1. eighth intermediate in the aqueous cleavage of the Si-N bond of Si(NH2)3-NHSi(CH3)3 (a cluster model of SiCN) by H3PO4, 3 further explicit waters, etchant at 1 mol/L, associative path; at this point: adduct: B3LYP-D4/C-PCM r(Si–N_leaving) 1.989 angstrom
2. second transition state in the aqueous cleavage of the Si-N bond of Si(NH2)2-NH in the ring Si(NH2)2NH(SiH2NH)3 (a cluster model of silicon nitride) by HF, 3 further explicit waters, etchant at 1 mol/L, associative path; at this point: 2 H transfers: B3LYP-D4/C-PCM r(Si–N_leaving) 1.857 angstrom, imaginary frequency magnitude 849 1/cm